Calculations on ScHfVSiO₈ [I4̄m2, tetragonal] with r²SCAN yield a density of 5.33 g cm⁻³, an energy relative to competing phases of 30 meV atom⁻¹ and an atomization energy per atom of 6.80 eV atom⁻¹. With DD-r²SCANH, we obtain for B₇O₂N₅F₂ [P2₁, monoclinic] a calculated band gap of 7.93 eV.